First-principles data

Crystal & Symmetry & Method & Remark & Result \\
\hline
NbCoO₃ & No. 148 & PBEsol & not the ground state & C44 42.10 GPa; largest single-site spin moment (m_max) 1.945 μ_B; ν (Hill average) 0.448; polycrystalline longitudinal sound velocity 5.511 km s⁻¹; transverse wave speed c_T in a polycrystalline solid 1.695 km s⁻¹; Θ_D (elastic) 261.9 K \\
Al₂GaBAs₄ & No. 156 & PET-OMAD-S (machine-learned potential) & - & C44 34.29 GPa; ν (Hill average) 0.274; empirically estimated Vickers hardness 6.073 GPa; polycrystalline longitudinal sound velocity 5.423 km s⁻¹; transverse wave speed c_T in a polycrystalline solid 3.025 km s⁻¹; Θ_D (elastic) 366.4 K \\